Simulation summary

formula  symmetry  system  functional  remark  result
tetragonal Ag5Cu4  I4/mmm, #139  -  LDA (VWN)  -  D(E) averaged from about 0.4 eV below to about 0.4 eV above EF 0.306 states/eV per atom
tetragonal Hf2NbSb  P4/mmm, #123  Nb-site Ta (Ta(Nb)), sublattice concentration 1/8  AM05  doubtful: it includes the strain energy of another functional's geometry  ΔE_sub 0.19 eV
monoclinic Cs2Zn2STe2  C2/m, #12  (010) face, t_film = 11.0 Å  DFT-HSE06  -  theoretical lowest direct bandgap 2.857 eV
Sr3Cd2P4  C2/m  (010) surface, 8.6 Å film  HSEsol  -  IP 3.41 eV